First-principles data

compound & system & method & remark & result \\
\hline
amorphous Si3N4 with 4.3 NH2 and 4.3 NH per nm² & reaction Ru(chd)(CO)3 → RuC9H8O3(NH2)* (in which the surface's Si-N bond parts, with what it took from the surface in brackets; Ru(chd)(CO)3 = tricarbonyl(1,3-cyclohexadiene)ruthenium) at a full inhibitor layer of acetic acid (bound by AcOH + NH2* → C2H3O2* + NH3; 4.3 per nm²), less one molecule per cell,, 1.16 nm² cell, gas at 10 Pa & transition-state theory on rev-vdW-DF2//r2SCAN+rVV10 & not checked against measurements; its edge-sharing tetrahedra may be unusually reactive; one patch of a glass that a learned potential made; the slab has a lower form; with estimated vibrations & activation energy for reaction out of the adsorbed state from the Arrhenius equation at 250 °C 1.35 eV; log10 k$_{fwd}$ (k$_{fwd}$ in s⁻¹, adsorbed reactant) at 250 °C -2.1; log10 k$_r$ (reverse reaction, k$_r$ in s⁻¹) at 250 °C -0.8; lg(r$_f$ / s⁻¹) per site, reverse reaction excluded, T = 250 °C -11.0 \\
a-SiO$_2$ slab with 4.1 surface OH per nm² & reaction O-[C3H9Si]* + Ru(EtCp)2 → O-Ru(EtCp)* + [C3H9Si]EtCp (Ru(EtCp)2 = bis(ethylcyclopentadienyl)ruthenium) at a full inhibitor layer of (diethylamino)trimethylsilane (bound by SiMe3(NEt2) + H* → SiC3H9* + C4H11N; 2.8 per nm²), 1.45 nm² cell, gas at 10 Pa & transition-state theory on rev-vdW-DF2//r2SCAN+rVV10 & not checked against measurements; a structure isn't fully relaxed; from a constrained structure, not a true saddle; one patch of a glass that a learned potential made; the slab has a lower form; with estimated vibrations & activation energy for reaction out of the adsorbed state from the Arrhenius equation at 250 °C 2.84 eV; log10 k$_{fwd}$ (k$_{fwd}$ in s⁻¹, adsorbed reactant) at 250 °C -16.3; log10 of the reaction probability at 250 °C -30.5 \\
bare Ru(0001) & reaction [C4H10O3P]H* + HfCp(NMe2)3 → [C4H10O3P]Hf(C5H5)(NMe2)2* + HNMe2 (HfCp(NMe2)3 = (cyclopentadienyl)tris(dimethylamido)hafnium) at a full inhibitor layer of butylphosphonic acid (bound by BuPO3H2 → PC4H10O3* + ½ H2; 5.7 per nm²), 1.57 nm² cell, gas at 10 Pa & transition-state theory on optB88-vdW//r2SCAN+rVV10 & not checked against measurements; from a constrained structure, not a true saddle; its electronic state is in doubt; the reference layer relaxed to a lower form; with estimated vibrations & activation energy for reaction out of the adsorbed state from the Arrhenius equation at 250 °C 6.13 eV; log10 k$_{fwd}$ (k$_{fwd}$ in s⁻¹, adsorbed reactant) at 250 °C -50.7; log10 of the reaction probability at 250 °C -61.4 \\
a-HfO$_2$ slab with 6.7 surface OH per nm² & reaction O-H* + Hf(NMe2)4 → O-Hf(NMe2)3* + HNMe2 (Hf(NMe2)4 = tetrakis(dimethylamido)hafnium) at a full inhibitor layer of CF3COOH (bound by CF3COOH + OH* → C2O2F3* + H2O; 4.2 per nm²), less one molecule per cell,, 1.19 nm² cell, gas at 10 Pa & transition-state theory on optB88-vdW//r2SCAN+rVV10 & not checked against measurements; from a constrained structure, not a true saddle; one patch of a glass that a learned potential made; with estimated vibrations & activation energy for reaction out of the adsorbed state from the Arrhenius equation at 250 °C 0.56 eV; log10 k$_{fwd}$ (k$_{fwd}$ in s⁻¹, adsorbed reactant) at 250 °C 4.5; log10 k$_r$ (reverse reaction, k$_r$ in s⁻¹) at 250 °C 9.1; log10 of the reaction probability at 250 °C -4.2 \\
clean W(110) & reaction ZrCp(NMe2)3 → C11H22N3Zr* + H* (by C-H scission; ZrCp(NMe2)3 = (cyclopentadienyl)tris(dimethylamido)zirconium) at a full inhibitor layer of aniline (bound by aniline → C6H6N* + ½ H2; 2.0 per nm²), less one molecule per cell,, 1.48 nm² cell, gas at 10 Pa & transition-state theory on r2SCAN+rVV10 & not checked against measurements; with estimated vibrations & activation energy for reaction out of the adsorbed state from the Arrhenius equation at 250 °C 0.25 eV; log10 of the attempt frequency for reaction from the adsorbed state in s⁻¹ at 250 °C 13.1; log10 k$_{fwd}$ (k$_{fwd}$ in s⁻¹, adsorbed reactant) at 250 °C 10.7; log10 k$_r$ (reverse reaction, k$_r$ in s⁻¹) at 250 °C 0.3; log10 of the reaction probability at 250 °C 0.0 \\
clean Cu(111) & reaction Ru(EtCp)2 → C14H17Ru* + H* (by C-H scission; Ru(EtCp)2 = bis(ethylcyclopentadienyl)ruthenium) at a full inhibitor layer of ethanethiol (bound by EtSH → C2H5S* + ½ H2; 6.1 per nm²), less one molecule per cell,, 1.48 nm² cell, gas at 10 Pa & transition-state theory on r2SCAN+rVV10 & not checked against measurements; with estimated vibrations & activation energy for reaction out of the adsorbed state from the Arrhenius equation at 250 °C 1.35 eV; log10 of the attempt frequency for reaction from the adsorbed state in s⁻¹ at 250 °C 13.9; log10 k$_{fwd}$ (k$_{fwd}$ in s⁻¹, adsorbed reactant) at 250 °C 0.9; log10 k$_r$ (reverse reaction, k$_r$ in s⁻¹) at 250 °C 7.1; log10 of the reaction probability at 250 °C -10.9 \\
clean TiN (100) facet & reaction [C4H11O3Si]* + Ru(tmm)(CO)3 → [C4H11O3Si]Ru(tmm)(CO)2* + CO (Ru(tmm)(CO)3 = tricarbonyl(trimethylenemethane)ruthenium) at a full inhibitor layer of butyltrihydroxysilane (bound by Si(nBu)(OH)3 → SiC4H11O3* + ½ H2; 5.6 per nm²), less one molecule per cell,, 1.78 nm² cell, gas at 10 Pa & transition-state theory on optB88-vdW//r2SCAN+rVV10 & not checked against measurements; from a constrained structure, not a true saddle; with estimated vibrations & activation energy for reaction out of the adsorbed state from the Arrhenius equation at 250 °C 4.17 eV; log10 k$_{fwd}$ (k$_{fwd}$ in s⁻¹, adsorbed reactant) at 250 °C -28.9; log10 of the reaction probability at 250 °C -39.3 \\
a-Al$_2$O$_3$ slab with 7.2 surface OH per nm² & reaction O-H* + PH2(tBu) → O-PH(tBu)* + H2 (PH2(tBu) = (tert-butyl)phosphine), 1.11 nm² cell, gas at 10 Pa & transition-state theory on rev-vdW-DF2//r2SCAN+rVV10 & this method missed its lab check on sticking probabilities; a lower path may exist; one patch of a glass that a learned potential made; the slab has a lower form; with estimated vibrations & activation energy for reaction out of the adsorbed state from the Arrhenius equation at 250 °C 2.30 eV; log10 k$_{fwd}$ (k$_{fwd}$ in s⁻¹, adsorbed reactant) at 250 °C -10.6; log10 k$_r$ (reverse reaction, k$_r$ in s⁻¹) at 250 °C -6.7; log10 of the reaction probability at 250 °C -20.7 \\